Computed values

monoclinic SSb4Te5 (Cm, No. 8), nanosheet, 2 layers thick | rVV10 | energy of cleavage: 0.43 J/m2
Pt5Se7Te3 (Cm), sheet, 1 layer | r2SCAN+D3(BJ) | energy of cleavage: 0.47 J/m2
trigonal CNb2STe (P3m1, No. 156), nanosheet, 2 layers thick | r2SCAN+D3(BJ) | energy of cleavage: 0.64 J/m2
monoclinic Nb2NiS4Se2 (C2/m, No. 12), nanosheet, 2 layers thick | r2SCAN+D3(BJ) | energy of cleavage: 0.45 J/m2
orthorhombic ReS4W (Pmmn, No. 59), nanosheet, 3 layers thick | rVV10 | energy of cleavage: 0.53 J/m2
monoclinic CdFO2Sb (P21/m, No. 11), nanosheet, layer number N = 1 | r2SCAN+D4 | energy of cleavage: 1.07 J/m2
monoclinic SeTe3W2 (Pm, No. 6), nanosheet, 2 layers thick | r2SCAN+D3(BJ) | energy of cleavage: 0.41 J/m2
monoclinic Hf2S8TaZr (C2/m, No. 12), nanosheet, 2 layers thick | r2SCAN+D3(BJ) | energy of cleavage: 0.39 J/m2
tetragonal F4In2Pb (I4/mmm, No. 139), nanosheet, 4 layers thick | r2SCAN+rVV10 | energy of cleavage: 0.47 J/m2
monoclinic HfS3SeTa (Pm, No. 6), nanosheet, 2 layers thick | rVV10 | energy of cleavage: 0.45 J/m2
monoclinic S8SnTaW2 (Cm, No. 8), nanosheet, 2 layers thick | rVV10 | energy of cleavage: 0.46 J/m2
rhombohedral HNbS2 (R3m, No. 160), nanosheet, 2 layers thick | r2SCAN+D3(BJ) | energy of cleavage: 0.44 J/m2